Simulation summary

GFN1-xTB (tight binding) predicts that orthorhombic PbGe2Si5 [Pmm2, #25] (-1.2% uniaxial strain along [001]) has an energy relative to the unstrained cell of 0.715 meV/atom and a uniaxial stress, positive in tension of -0.759 GPa.
SCAN+rVV10 gives cubic KZnCl3 [Pm-3m, #221] a volume of 23 Å³ per atom.